rhombohedral SrTc2O8 (R-3) | r²SCAN | mean on site force constant (Sr): 86 N/m | mean on site force constant (Tc): 1136 N/m | mean on site force constant (O): 281 N/m